DFT results

With r2SCAN, we obtain for 3R-CuAlO2 a formation energy of -2.30 eV per atom.
Calculations on ZnGeSe3 (space group P222_1, #17) with r2SCAN+rVV10 yield a net magnetic moment of 0.00 μB per atom.